{"compound": "4H-silicon carbide", "space_group": "No. 186", "system": "defect pair of a P atom occupying a C lattice site and a C vacancy, hexagonal and quasi-cubic C sites, net spin 1 μB at charge +2 and 0 μB at charge +1, metastable configuration at charge +2", "method": "HSE06", "remark": "such energies were too low in their lab check", "vertical emission energy for recombination of a conduction band electron with the defect in charge state +2 [eV]": 1.58, "vertical electron photoionization energy of the defect in charge state +1 [eV]": 2.78, "classical (Franck-Condon) emission energy for radiative hole capture at charge +1 [eV]": 0.36, "vertical hole photoionization energy of the defect in charge state +2 [eV]": 1.56}
{"compound": "gas-phase abstraction MoH2(EtCp)2 + O → MoH(EtCp)2 + OH", "method": "PW6B95-D3(BJ)//ωB97X-D3(BJ)", "remark": "the same calculation in ωB97M-V missed its lab check on transition metals' reaction enthalpies", "heat of reaction ΔH at 298 K [kJ mol⁻¹]": -148.1}
{"compound": "Ba-doped tetragonal (P42/nmc) Hf₀.₅Zr₀.₅O₂ with Ba on 3.12% of cation sites and compensating vacancies on 1.56% of O sites", "system": "epitaxial constraint: polar phase (111), biaxial strain +2%, orientation of lowest energy for this phase, 1 SQS, Zr₁₆Hf₁₅BaO₆₃", "method": "LDA", "remark": "the same calculation in r2SCAN+rVV10 missed its lab check; the tetragonal cell is distorted, and is tetragonal only on average", "total energy difference with respect to the Pca2_1 ferroelectric film [meV per formula unit]": 23.6}
{"compound": "reaction Pt(MeCp)(CH3)2* → Pt(MeCp)(CH3)* + CH3* on Si-terminated PtSi(011) (axes b < a < c)", "method": "RPBE//rev-vdW-DF2", "activation energy from the adsorbed reactant [eV]": 0.60}
{"compound": "reaction Ir(Me-amd)(CO)2* → Ir(CO)2* + Me-amd* on Ir(111) precovered with 7.4 O per nm²", "system": "1.61 nm² cell, Me-amd: N,N'-dimethylacetamidinate", "method": "rev-vdW-DF2", "remark": "this method missed its lab check on clean surfaces' barriers; DFT didn't follow the whole path; it binds differently on the clean surface", "difference in gas-referenced transition-state energy between the covered and clean surfaces (covered − clean) [eV]": 1.77}
{"compound": "dissociation of adsorbed Rh(acac)(CO)₂ into adsorbed Rh(acac)(CO) and CO on Rh(111) holding 11.4 Al adatoms per nm²", "system": "1.57 nm² cell, acac: acetylacetonate", "method": "harmonic transition-state theory on optB88-vdW//rev-vdW-DF2", "remark": "the same calculation in rev-vdW-DF2 missed its lab check on clean surfaces' barriers; the layer has a lower arrangement that the search missed; the surface itself rearranges; the search may have missed a lower arrangement of the layer; may be too fast, as any rise to the separated fragments isn't counted", "log10 of the reactive sticking coefficient at 300 °C": 0.0}
{"compound": "θ-aluminium oxide", "space_group": "No. 12", "system": "defect pair of a N atom occupying an O lattice site and a N atom occupying an O lattice site, lowest-energy structure taken separately for each charge", "method": "DD-r²SCAN", "remark": "its two charges lie on unlike sites or axes; not checked against measurements", "transition level ε(0/2+) measured from the VBM [eV]": 2.59, "pressure dependence of the (+2/0) level above E_V, d(E_T − E_V)/dP [meV/GPa]": -9, "pressure coefficient of the energy separation from the (+2/0) level up to the CBM [meV/GPa]": 54}
{"compound": "molybdenum mononitride (MoN)", "space_group": "No. 62", "system": "S interstitial, other low-energy position, S in place of a host N pushed off-site, S neighbors Mo ×6 and N ×6, S offset 0.06 Å from the nearest regular N lattice site", "method": "r2SCAN", "shortest S-Mo interatomic distance [Å]": 2.30, "shortest S-N interatomic distance [Å]": 2.84}
{"compound": "boron nitride (BN)", "space_group": "No. 216", "system": "defect pair of a Mg atom occupying a B lattice site and a Si atom occupying a B lattice site, charge +1, spin 1/2, about Cs symmetry, nucleus: B with 4 N at 1.54 to 1.56 Å, 1.54 Å from the atom with the most spin", "method": "DD-PBE0 on HSE06 geometries", "¹¹B isotropic HFCC [MHz]": -18.1, "axial part b of the boron-11 hyperfine tensor (where A∥ = a + 2b) [MHz]": 1.60, "¹¹B quadrupolar coupling constant C_Q [MHz]": 0.47, "Voronoi atomic spin population ρ [electrons]": -0.005}
{"compound": "adsorbed molybdenum cluster of 2 atoms on clean monoclinic ZrO₂(1̄11)", "system": "best structure from the search, no reaction with the substrate", "method": "HSE06+D3(BJ)//r²SCAN+rVV10", "remark": "the same calculation in r2SCAN+rVV10 missed its lab check; rests on an intact structure that is metastable against reacting with the surface", "average adatom–adatom binding energy per atom of the cluster, isolated-adatom reference (positive = attractive) [eV]": 1.33, "reaction energy for cluster(N) → cluster(N−1) + isolated adatom, all adsorbed [eV]": 2.65}
{"compound": "zinc orthostannate (Zn₂SnO₄)", "space_group": "No. 91", "system": "F atom occupying an O lattice site, occupying Wyckoff position 8d, a site with 3 Zn and 1 Sn contacts averaging 2.04 Å", "method": "r²SCAN with HSE06 band edges + a hydrogenic model with r²SCAN's band mass", "remark": "the host's gap may be too narrow; this method missed its lab check", "transition level ε(0/1+) measured from the VBM [eV]": 3.24, "transition level ε(0/1+) measured down from the CBM [eV]": 0.03}
{"compound": "the reaction Ti(N(CH3)2)3Cp(g) + SiCl4(g) → TiSi(s) + 4 C2H4(g) + 3 HCN(g) + 4 HCl(g)", "method": "ωB97M(2) with measured sublimation enthalpies and rev-vdW-DF2's formation energy of the solid", "remark": "the same calculation in ωB97M-V missed its lab check", "ΔH(298 K) of reaction [eV]": 9.32}
{"compound": "single Pt adatom on Cl-terminated Si(111) (one Cl per surface Si atom)", "method": "r²SCAN+rVV10", "remark": "this method missed its lab check on barriers; the adatom is metastable, as it's lower once it enters or rearranges the surface; it may sink or react before it hops; it lies within the top layers, so is no ordinary adatom; the saddle lies beneath the surface", "surface migration energy by the hopping mechanism, easiest direction [eV]": 0.437}
{"compound": "tetragonal SrTiO3", "space_group": "I4/mcm", "system": "Na on Sr's site next to Na on Sr's site, charge -1, spin 1/2, about C1 symmetry, nucleus: O with 2 Ti at 1.90 to 1.98 Å and 2 Sr at 2.69 to 2.73 Å, 2.72 Å from the atom with the most spin, mean of 2 alike", "method": "r²SCAN on HSE06 geometries", "remark": "this charge is never the stable one; some of the distortion may be the host's own", "Voronoi atomic spin population ρ [electrons]": 0.067}
{"compound": "In in place of one Ti atom 4.6 Å below the Si/Ti-terminated C54-TiSi2(131) surface", "system": "axes a < b < c", "method": "r²SCAN+rVV10 on rescaled rev-vdW-DF2 geometries", "remark": "the same calculation in rev-vdW-DF2 missed its lab check on pure metals", "formation energy of substitutional In at the Ti site relative to InH₃(g) − 3/2 H₂(g) and Ti(s) [eV]": 1.87}
{"compound": "TiI₄/Ti-covered γ-TiAl(110) (Al-terminated, 19.0 Ti/nm²)", "system": "supercell area of 1.37 nm²", "method": "rev-vdW-DF2", "remark": "the surface itself rearranges; the layer rearranges into a lower form than its reference; an adsorbed state may be short-lived; it may split as it lands", "adsorption-induced work function change [eV]": 0.08, "upper end of the adsorbate's harmonic vibrational spectrum [1/cm]": 186}
{"compound": "amorphous indium gallium zinc oxide with an atomic ratio of In:Ga:Zn = 2:3:1", "system": "O atom (bonded to 2 In and 1 Ga; 3.32 Å from the defect) at an O vacancy holding two H (charge +2; as one H on metal and a hydroxyl; the missing O was bonded to 1 In and 2 Ga; nearest metals Ga at 1.9 Å, In at 2.1 Å, Ga at 2.5 Å, In at 3.1 Å and Ga at 3.5 Å)", "method": "HSE06 on r²SCAN geometries", "remark": "such values missed their lab check; a learned potential made the glass", "C_Q (e²qQ/h) of ¹⁷O [MHz]": 5.61}
{"compound": "Si–N bond cleavage in Si(OH)₃-NHSi(CH₃)₃ (a cluster model of SiCN) by HF together with H₃O⁺ in aqueous solution", "system": "associative reaction path, 1 M etchant as a preformed complex, 3 added explicit waters", "method": "ωB97M-V/C-PCM//B3LYP-D4", "remark": "this method missed its lab check; the change with temperature is unreliable; ωB97M-V's Si-N barriers are far below those from measured etch rates", "log10 of the pseudo-first-order Eyring rate constant per bond in s⁻¹ at 80 °C and 1 mol/L preassociated etchant": 8.5}
{"compound": "single H-for-Ru substitution 4.2 Å under the mixed Al–Ru termination of RuAl(110)", "system": "H in a side position in the vacancy, including vacancy formation", "method": "rev-vdW-DF2", "height of H relative to the top atomic plane of the clean surface [Å]": -3.34, "distance of H from the ideal lattice position [Å]": 1.29, "distance between H and the closest Ru atom [Å]": 1.65, "net Bader charge of H [e]": -0.44, "maximum relaxation distance of any host atom [Å]": 0.05}
{"compound": "an extra W atom in amorphous HfAl2O5", "system": "charge +4, Fermi level at mid-gap, mean over cells' lowest sites", "method": "HSE06 on r²SCAN geometries", "remark": "not checked against measurements; a learned potential made the glass", "solution energy referenced to the isolated W atom [eV]": -5.99}
{"compound": "decomposition of chemisorbed or physisorbed CNH to surface-bound CN and H on Si/Ti-terminated Ti₅Si₃(0001)", "method": "harmonic transition-state theory on RPBE//rev-vdW-DF2", "remark": "the program warned about an electronic state", "common logarithm of the rate constant of the back reaction in s⁻¹ per site, at 300 °C and unit coverages": 2.0}
{"compound": "reaction Ru(C2H5)Cp(CO)2* + O* → Ru(C2H4)Cp(CO)2* + OH* on Ru(10-15)", "method": "harmonic transition-state theory on optB88-vdW//rev-vdW-DF2", "remark": "the same calculation in rev-vdW-DF2 missed its lab check on barriers; an adsorbate's ring lies on the surface, and has nearly left its metal", "common logarithm of the rate constant of the back reaction in s⁻¹ per site, at 300 °C and unit coverages": -14.5}
{"compound": "bare NiSi(010), in the setting Pnma, whose b is the shortest axis", "system": "surface Si atom (bonded to 4 Ni and Si, and to Zr of the adsorbate; 0.2 Å above the adsorbate-free surface's top heavy atom) beside intact adsorbed Zr(NEtMe)4, coverage 0.44 per nm²", "method": "r²SCAN ΔSCF on r²SCAN+rVV10 geometries", "remark": "its lab check passed, but had no case like this; the thin slab distorts; the surface is metastable, as it has a lower form; partly dissociated, with a bond stretched by over 18%", "Si 2p3/2 binding energy (referenced to the Fermi level, calibrated to one measured line) [eV]": 98.63, "binding energy offset of the silicon 2p3/2 photoemission peak from the substrate's own peak [eV]": -0.94, "initial-state Si 2p3/2 chemical shift referenced to the substrate signal [eV]": -0.77, "Si 2p3/2 final-state shift vs. the substrate line [eV]": -0.17}
{"compound": "solid Cr(C6H5F)(CO)3 (C6H5F has SMILES Fc1ccccc1)", "system": "P21/c phase, molecular solid, 4 formula units in each primitive cell", "method": "PBE0-D4//rev-vdW-DF2", "remark": "the same calculation in rev-vdW-DF2 missed its lab check on differences between like compounds", "sublimation energy at 0 K without ZPE [kJ mol⁻¹]": 96.1, "sublimation enthalpy ΔH_sub at 298 K [kJ mol⁻¹]": 90.0, "D4 contribution to ΔE_sub (static) [kJ mol⁻¹]": 81.5}
{"compound": "interstitial H in amorphous In-Ge oxide (In:Ge = 5:1)", "method": "HSE06 (relaxed in HSE06)", "remark": "a learned potential made the glass; not checked against measurements; only 5 of 18 sites gave a value; in r2SCAN it would probably ionise first at some sites", "site-to-site spread (SD) of the lowest single-jump barrier, metal-site H to OH, q = -1 [eV]": 0.27}
{"compound": "carbon dangling bond back-bonded to three silicon atoms near the interface of Al₂O₃ with the (0001) face of 4H-SiC", "system": "0.9 Å into the 4H-SiC from interface 2, the C face, (000-1), of 4H-SiC against Al2O3, total charge 0, reaction: C-H + H′2 → C-H′ + HH′", "method": "r2SCAN", "remark": "one path at one site in one model; the same calculation in HSE06 missed its lab check", "ΔE_IS relative to a lone neutral passivated DB and H₂ gas [eV]": 0.57, "transition-state energy relative to the isolated neutral passivated site and gas-phase H₂ [eV]": 2.07, "FS energy vs. lone neutral passivated center and H₂(g) [eV]": 0.56}
{"compound": "antiparallel-stacked bilayer CdI₂ (AbC CbA)", "system": "stacking sequence read from the bottom up, capital letters denote anions", "method": "rev-vdW-DF2", "remark": "not checked against measurements; sensitive to the choice of valence shells", "ΔE vs. AbC AcB stacking [meV per unit cell]": 77.76, "vertical separation between the closest atomic planes of neighboring layers [Å]": 4.156}
{"compound": "cadmium selenide (CdSe)", "space_group": "No. 186", "system": "F on Se's site at the I2 stacking fault on (0001), net charge +1 e", "method": "HSE06 on r²SCAN geometries", "remark": "not checked against measurements", "dopant segregation energy at the site closest to the fault plane, taken from the side of the polar fault with the lower dopant energy, negative values meaning segregation is favored [eV]": 0.047, "dopant segregation energy at the most favorable site near the fault, taken from the side of the polar fault with the lower dopant energy, negative values meaning segregation is favored [eV]": 0.000}
{"compound": "monoclinic (P21/c) Hf0.5Zr0.5O2 with Ce on 12.5% of the cation sites", "system": "clamped to the polar phase's (001) plane at -2% biaxial strain, in its own lowest orientation, one quasi-random Hf14Zr14Ce4O64 cell", "method": "r²SCAN+rVV10", "remark": "not checked against measurements; the monoclinic phase is strongly distorted", "total energy difference with respect to the Pca2_1 ferroelectric film [meV per formula unit]": -3.2}
{"compound": "N on O's site near the interface of amorphous HfO2 on amorphous InGaZn4O7", "system": "6.5 Å into the amorphous InGaZn4O7 from interface 2, at a site bonded to 1 Ga + 1 In + 2 Zn", "method": "r2SCAN", "remark": "one site in one model; a metastable level in HSE06; the glass itself may hold the carrier; includes a wider rearrangement of the stack; not converged with the cell's size; the same calculation in HSE06 missed its lab check", "thermodynamic charge-state transition energy (+2/+1) measured from the valence band top of amorphous InGaZn₄O₇ [eV]": 1.30, "thermodynamic charge-state transition energy (+1/0) measured from the valence band top of amorphous InGaZn₄O₇ [eV]": 0.25}
{"compound": "Nb₂O₅ in non-crystalline form", "system": "one H2O molecule, one amorphous cell, at the diffusion path's bottleneck, nearest atom 1.93 Å from its center in the gas-free matrix, minimum penetrant–matrix distance H–O 1.69 Å", "method": "r²SCAN+rVV10", "remark": "not checked against measurements; a learned potential made the glass; for the intact gas, which may also react with the glass", "percolation barrier for permeation through the glass, measured from the free gas [eV]": 0.08, "diffusion barrier (highest point on the lowest-barrier path through the glass, relative to the lowest-energy site) [eV]": 1.40, "zero-point contribution to the permeation barrier [eV]": 0.11}
{"compound": "protolytic elimination of HCl from SnCl₄ + H₂O₂ to form Sn(OOH)Cl₃ in the gas phase", "method": "ωB97M-V//ωB97X-D3(BJ)", "remark": "this method missed its lab check on activation energies", "enthalpy of activation at 298 K (singlet pathway, from separated reactants) [kJ mol⁻¹]": 63.9}